Crystal; Space group; Case; Method; Remark; Result; lab value
Ga4Rh2ThEr; Amm2, orthorhombic; -; DFT (r2SCAN); 4f moments left out; magnetic moment 0.00 μ_B/atom; -
NiS; F-43m; -; DFT (PBE); -; formation energy -0.35 eV atom⁻¹; NiS (α): formation enthalpy = -82 kJ/mol
AlBiTeO6; P312, trigonal; -; r²SCAN+D4; -; "electron density-of-states effective mass 0.82 m_e; smallest splitting between the lowest and next conduction bands near the conduction band minimum 1.46 eV; minimum directional electron effective mass 0.66 m_e; heaviest principal electron mass 0.84 m_e; CB to CB+1 separation ΔE at the CBM k-point 1.71 eV; hole density-of-states effective mass 1.08 m_e"; -
(001)-oriented CuRaN surface; P4/mmm, tetragonal; -; r²SCAN+rVV10; perhaps lowered by a distortion; surface energy per unit area 0.64 J/m2; -
FeN; P63mc, hexagonal; -; DFT (r2SCAN); -; "density 5.24 g/cc; crystal binding energy relative to isolated atoms 4.85 eV atom⁻¹"; -
La2BaO2F4; P-3m1, trigonal; -; DD-r²SCANH with spin-orbit coupling; -; E_g^dir − E_g (DD-r2SCANH) 0.00 eV; -
scheelite-type WSrO4; -; -; hybrid DFT (HSE06); -; calculated E_g (direct) 6.06 eV; -
defect chalcopyrite Al2CdS4; -; -; HSE06+D3; -; calculated electronic band gap 4.13 eV; band gap = 4.2 eV (tetragonal, approximate)
rosiaite (PbSb2O6); -; -; r²SCAN+rVV10, averaged at 300 K; -; mean hole effective mass m_h* 0.73 m_e; -
Y2BrF5; P21/c, monoclinic; start: r²SCAN; GW (G0W0 from r²SCAN); -; calculated electronic band gap 7.79 eV; -
Sc2RePt; Fm-3m; -; r²SCAN+rVV10; -; formation energy -0.60 eV atom⁻¹; -
CsBCl4; Pnma, orthorhombic; -; r²SCAN+rVV10; -; mean atomic volume 27.8 A^3/atom; -